First-principles data

LaTaAs in P4/nmm, on the lattice of LaZrAs by optB88-vdW => density of states within about 0.2 eV of the Fermi level 1.004 states/eV per atom
AgCuSn in Amm2 by r2SCAN+SOC => energy of formation 0.23 eV/atom
InGa2AlAs4 in I-4 by HSE06 => calculated smallest direct gap 1.383 eV
BaSr3O3 in R3m by PBEsol (remark: doubtful) => mean electronic relative permittivity 15.11, long-wavelength refractive index (mean over directions) 3.886
Cd2HgZnSTe3 in Amm2 by PET-OMat-S (machine-learned potential) => volume 32.1 Å³/atom
KLuRuH6 in F-43m by PET-OMAD-S (machine-learned potential) => lowest optical phonon at the zone centre (negative if imaginary) 44.14 cm⁻¹
IrCu3 in Pmmm by HSE06 => bulk modulus 173 GPa
WSi in P4/nmm, uniaxial [100] strain of +2%, laterally clamped by PET-OMAD-S (machine-learned potential) => lowest optical phonon at the zone centre (negative if imaginary) 156.9 cm⁻¹